With ωB97X-D3(BJ), we obtain for the gas-phase protolysis Nb((CH3)3CN)(N(CH3)2)3 + N2H4 → Nb((CH3)3CN)(N(CH3)2)2(NH2NH) + HN(CH3)2 an entropy of reaction at 298 K and 1 bar of 9.9 J/(mol K) and a zero-point energy correction to the reaction enthalpy of 1.1 kJ/mol.
With ωB97X-D3(BJ), we obtain for the gas-phase ligand exchange Cu(P(CH3)3)(acac) + BH3 → CuH(P(CH3)3) + BH2OC(CH3)(CHC(CH3)(O)) (acac: acetylacetonate) an entropy of reaction at 298 K and 1 bar of -2.8 J/(mol K) and a zero-point energy correction to the reaction enthalpy of 11.1 kJ/mol.
With ωB97X-D3(BJ), we obtain for the gas-phase formation of TiCl₃I and SiH₂ICH₃ from Ti(CH₃)Cl₃ and SiH₂I₂ via ligand exchange an entropy of reaction at 298 K and 1 bar of -1.3 J/(mol K) and a zero-point energy correction to the reaction enthalpy of 4.9 kJ/mol.
With ωB97X-D3(BJ), we obtain for the gas-phase formation of BBr₂Cl and BBrCl₂ from BBr₃ and BCl₃ via ligand exchange an entropy of reaction at 298 K and 1 bar of 18.5 J/(mol K) and a zero-point energy correction to the reaction enthalpy of 0.1 kJ/mol.
With ωB97X-D3(BJ), we obtain for the gas-phase ligand exchange Cu(dmap)2 + AlH(CH3)2 → CuH(dmap) + Al(dmap)(CH3)2 (dmap: 1-dimethylamino-2-propoxide) an entropy of reaction at 298 K and 1 bar of 7.0 J/(mol K) and a zero-point energy correction to the reaction enthalpy of 5.6 kJ/mol.
With ωB97X-D3(BJ), we obtain for the gas-phase protolysis MoHCp2(OH) + H2O → MoCp2(OH)2 + H2 an entropy of reaction at 298 K and 1 bar of -30.0 J/(mol K) and a zero-point energy correction to the reaction enthalpy of -11.7 kJ/mol.
Calculations on the gas-phase abstraction Ir(acac)3 + CH3 → Ir(CH3C(O)CHC(CH2)O)(acac)2 + CH4 (acac: acetylacetonate) with ωB97X-D3(BJ) yield an entropy of reaction at 298 K and 1 bar of 1.6 J/(mol K) and a zero-point energy correction to the reaction enthalpy of 4.9 kJ/mol.
With ωB97X-D3(BJ), we obtain for the abstraction reaction AlH(CH₃)₂ + Br → AlH(CH₂)(CH₃) + HBr in the gas phase an entropy of reaction at 298 K and 1 bar of 20.4 J/(mol K) and a zero-point energy correction to the reaction enthalpy of -15.9 kJ/mol.
Calculations on the gas-phase proton-transfer reaction SiCl(CH₃)₃ + CH₃SH → SiCl(CH₃)₂(SCH₃) + CH₄ with ωB97X-D3(BJ) yield an entropy of reaction at 298 K and 1 bar of -14.0 J/(mol K) and a zero-point energy correction to the reaction enthalpy of 4.0 kJ/mol.
Calculations on the gas-phase ligand exchange TaH3Cp2 + AlH3 → TaH4Cp + AlH2Cp with ωB97X-D3(BJ) yield an entropy of reaction at 298 K and 1 bar of 70.6 J/(mol K) and a zero-point energy correction to the reaction enthalpy of -5.4 kJ/mol.
With ωB97X-D3(BJ), we obtain for gas-phase MoOCl₃ + HN(CH₃)₂ ⟶ MoO(N(CH₃)₂)Cl₂ + HCl an entropy of reaction at 298 K and 1 bar of -32.3 J/(mol K) and a zero-point energy correction to the reaction enthalpy of -11.4 kJ/mol.
With ωB97X-D3(BJ), we obtain for IrF₆ + Al(N(CH₃)₂)3 → Ir(N(CH₃)₂)F₅ + Al(N(CH₃)₂)2F (ligand exchange, gas phase) (remark: spin-contaminated) an entropy of reaction at 298 K and 1 bar of 36.4 J/(mol K) and a zero-point energy correction to the reaction enthalpy of -4.2 kJ/mol.
With ωB97X-D3(BJ), we obtain for the gas-phase proton-transfer reaction Ta(CH₃O)₃F₂ + CH₃OH → Ta(CH₃O)₄F + HF an entropy of reaction at 298 K and 1 bar of -24.6 J/(mol K) and a zero-point energy correction to the reaction enthalpy of -6.1 kJ/mol.
Calculations on the gas-phase protolysis VCl4 + H2O2 → V(OOH)Cl3 + HCl with ωB97X-D3(BJ) yield an entropy of reaction at 298 K and 1 bar of -7.9 J/(mol K) and a zero-point energy correction to the reaction enthalpy of -7.4 kJ/mol.
Calculations on MoF₆ + Al(N(CH₃)₂)3 → Mo(N(CH₃)₂)F₅ + Al(N(CH₃)₂)2F (ligand exchange, gas phase) with ωB97X-D3(BJ) yield an entropy of reaction at 298 K and 1 bar of 47.5 J/(mol K).
With ωB97X-D3(BJ), we obtain for the vapor-phase reaction CpRu(CO)2Et + TiCl₄ ⟶ CpRu(CO)2Cl + Ti(C₂H₅)Cl₃ an entropy of reaction at 298 K and 1 bar of 30.5 J/(mol K) and a zero-point energy correction to the reaction enthalpy of -5.5 kJ/mol.